Calculated properties

| Crystal | Space group | System | Theory | Remark | Substitution energy [eV] |
|---|---|---|---|---|---|
| B₂Mn₆Si | Immm | substitutional Ni impurity at the Mn site (3-fold site), 1/24 substitution | SOGGA | doubtful: it includes the strain energy of another functional's geometry | 0.5 |
| AuCNi₃ | Pm3̄m | substitutional Cu impurity at the Au site, 1/8 substitution | r²SCAN | doubtful: it includes the strain energy of another functional's geometry | 0.0 |
| β-Al₂O₅Ti | - | substitutional Sn impurity at the Al site, 1/12 substitution | AM05 | doubtful: it includes the strain energy of another functional's geometry | 5.2 |
| Ba₂CuSn₄Zn₃ | C222 | substitutional Bi impurity at the Sn site (site 1 of 3), 1/12 substitution | r2SCAN+SOC | - | 0.1 |
| AlGa₅P₄Sb₂ | Pmm2 | substitutional Se impurity at the Sb site, 1/8 substitution | r²SCAN | - | -0.1 |
| MnPSr | P4/nmm | substitutional Re impurity at the Mn site, 1/8 substitution | r2SCAN+rVV10 | doubtful | -0.9 |
| CHfNZr | P4mm | substitutional Nb impurity at the Zr site (next to 2 C and 4 N), 1/12 substitution | r²SCAN | - | 1.4 |
| Mo₅Si₃ | C2/c | substitutional Mg impurity at the Mo site (15-fold site), 1/20 substitution | r2SCAN+D3(BJ) | - | 1.0 |